Computed values

| Compound | Symmetry | Theory | abs. cross section per particle volume (small sphere in water, 400–700 nm) [μm²/μm³] | abs. cross section per particle volume (small sphere in water, 700–1350 nm) [μm²/μm³] |
|---|---|---|---|---|
| HfIrSc | Pnma | DFT (r2SCAN) | 13 | 6.2 |
| Y2FeIr4B4 | Fmmm | DFT (r2SCAN) | 13 | 3.7 |
| Lu5NiPb3 | P63/mcm | DFT (r2SCAN) | 15 | 6.2 |
| CuMg6Rh5 | Immm | DFT (r2SCAN) | 23 | 5.7 |
| La2Ir3PtGa4 | P-4m2 | DFT (r2SCAN) | 15 | 5.6 |
| Cu2Pd8Sb | C2/m | DFT (r2SCAN) | 18 | 4.2 |
| Co2ZnZr | P4/mmm | DFT (r2SCAN) | 11 | 4.0 |
| In2LaMg2Sr2 | R-3m | DFT (r2SCAN) | 27 | 6.4 |
| La2MgPd4Sn3 | P-4m2 | DFT (r2SCAN) | 24 | 7.7 |
| Sc3AlC3 | Pmma | DFT (r2SCAN) | 19 | 8.3 |
| AuZn4Zr5 | P4/mmm | DFT (r2SCAN) | 15 | 5.1 |
| rocksalt tin arsenide | Fm-3m | DFT (r2SCAN) | 6.7 | 4.2 |
| LaYPd4Si4 | P4/mmm | DFT (r2SCAN) | 26 | 6.2 |
| CuInSe2TeZr | Cmcm | r²SCAN+rVV10 | 12 | 1.7 |
| Ni3Zn4 | P63/m | DFT (r2SCAN) | 21 | 4.5 |
| InMnNi2 | I4/mmm | DFT (r2SCAN) | 21 | 7.8 |